Computed values

* metal-insulator-metal stack (amorphous ZrO2, TiN(001) electrodes, O excess of 5.2 atoms/nm²), mean line of the regular O atoms 3 to 5.5 Å from the metal in the amorphous ZrO2 in a stack: r2SCAN ΔSCF (remark: one small model of the interface; the oxide's binding energies are probably too high) O 1s XPS peak position in binding energy (EF = 0, calibrated to one measured peak) 530.00 eV
* α-cristobalite SiO2(101) with 4.9 Q³ silanols/nm², surface O atom (bonded to Si, and to Hf of the adsorbate; 0.3 Å below the adsorbate-free surface's top heavy atom) beside the adsorbed product of the step O-HfCl3* + MeOH → O-HfCl2(OMe)* + HCl (earlier: HfCl4 binds at O-H and loses Cl as HCl), adsorbed at an areal density of 0.61/nm²: PBEsol ΔSCF on r2SCAN+rVV10 geometries (remark: its lab check passed, but had no case like this; the product may have lower forms) oxygen 1s ionisation energy referred to the adsorbate-free surface's vacuum level after calibration against a single measured line 537.12 eV, O 1s CLS relative to the substrate component -0.82 eV
* O-precovered Ru(0001) (0.25 ML, hcp sites, 2×2), O atom (bonded to H and S; donating an H bond to O) of intact adsorbed MeSO3H, adsorbed at an areal density of 0.99/nm²: PBEsol ΔSCF on r2SCAN+rVV10 geometries (remark: its lab check passed, but had no case like this; at best metastable, as a reacted form is lower) BE(O 1s) relative to the Fermi edge with single-line experimental calibration 532.98 eV
* hydroxylated monoclinic HfO2(-111), with 2.3 terminal OH and 2.3 bridging OH per nm², O atom (bonded to C) of intact adsorbed W(CO)6, coverage 0.76 per nm²: r2SCAN ΔSCF on r2SCAN+rVV10 geometries (remark: its lab check passed, but had no case like this; a bond of the surface opens) oxygen 1s ionisation energy referred to the adsorbate-free surface's vacuum level after calibration against a single measured line 537.91 eV, O 1s CLS relative to the substrate component 2.71 eV, initial-state component of the O 1s binding energy shift with respect to the substrate line 2.17 eV, relaxation contribution to the O 1s chemical shift with respect to the substrate peak 0.54 eV
* gaseous tetrachlorooxomolybdenum (MoOCl4), O atom (bonded to Mo), isolated molecule: RPBE ΔSCF on r2SCAN+rVV10 geometries (remark: its lab check passed, but lacked some of these elements) EB(O 1s) (E_vac = 0, calibrated to one experimental line) 538.92 eV, EB(O 1s) − EB(O 1s of O bonded to 2 H in gas-phase H2O) -0.98 eV
* adsorbate-free Co (0001) facet, O atom (bonded to H and C, and to Co of the surface) of intact adsorbed iPrOH, adsorbed at an areal density of 1.19/nm²: PBEsol ΔSCF on r2SCAN+rVV10 geometries (remark: the hole is probably overscreened in this small cell) BE(O 1s) relative to the Fermi edge with single-line experimental calibration 532.74 eV
* H-terminated Si(111) (one H per top-layer Si atom), O atom (in C5H9O2; bonded to H and C; donating an H bond to O) of reacted acetylacetone (enol) (turned into C5H9O2 (with H from the slab, on Si)), adsorbed at an areal density of 0.87/nm²: PBEsol ΔSCF on r2SCAN+rVV10 geometries (remark: other products may be lower) oxygen 1s ionisation energy referred to the adsorbate-free surface's vacuum level after calibration against a single measured line 537.37 eV
* hydroxylated MgO(111), with 13.1 bridging OH per nm², O atom (in CH3O3S; bonded to S, and to 3 Mg of the surface) of the adsorbed product of the step OH* + MeSO3H → O3SMe* + H2O, coverage 1.09 per nm²: HSE06 ΔSCF on r2SCAN+rVV10 geometries (remark: its lab check passed, but had no case like this; the product may have lower forms) oxygen 1s ionisation energy referred to the adsorbate-free surface's vacuum level after calibration against a single measured line 535.42 eV, O 1s CLS relative to the substrate component 3.33 eV
* adsorbate-free Ir (111) facet, O atom (bonded to O, and to Ir of the surface; one of 2 alike) of intact adsorbed O3, adsorbed at an areal density of 0.98/nm²: RPBE ΔSCF on r2SCAN+rVV10 geometries (remark: at best metastable, as a reacted form is lower) BE(O 1s) relative to the Fermi edge with single-line experimental calibration 530.60 eV
* W(110)/m-HfO2(010)/W(110) (+5.6 O/nm²), O atom (bonded to 1 Al at 1.89 Å, 1 W at 2.01 Å and 1 Hf at 2.09 Å; bonded to the added Al; 2.0 Å into the monoclinic HfO2(010) from the electrode's outer plane) at Al on Hf's site (3.0 Å into the monoclinic HfO2(010) from the electrode's outer plane) in a stack: r2SCAN ΔSCF (remark: atoms' shifts narrowly missed their lab check; one small model of the interface; the oxide's binding energies are probably too high) O 1s XPS peak position in binding energy (EF = 0, calibrated to one measured peak) 530.09 eV
* bare Mo(110), O atom (bonded to H and C, and to Mo of the surface) of intact adsorbed MeOH, coverage 0.89 per nm²: PBEsol ΔSCF on r2SCAN+rVV10 geometries (remark: at best metastable, as a reacted form is lower) BE(O 1s) relative to the Fermi edge with single-line experimental calibration 533.49 eV
* clean α-Al2O3(0001) surface, surface O atom (bonded to 2 Al, and to Si of the adsorbate; 0.2 Å above the adsorbate-free surface's top heavy atom) beside intact adsorbed SiH2I2, adsorbed at an areal density of 0.73/nm²: HSE06 ΔSCF on r2SCAN+rVV10 geometries (remark: its lab check passed, but had no case like this; at best metastable, as a reacted form is lower) oxygen 1s ionisation energy referred to the adsorbate-free surface's vacuum level after calibration against a single measured line 537.20 eV, O 1s CLS relative to the substrate component 1.96 eV